First-principles data

We ran r²SCAN on TaNiB₂ (tantalum nickel boride) (Pnma) (remark: −0.63 eV on another face) and found that its hydrogen adsorption energy calculated with the r²SCAN functional is -1.02 eV.